NbSTe₃Zr (P3m1, trigonal) was studied in LDA, where its enthalpy of formation equals -0.81 eV per atom.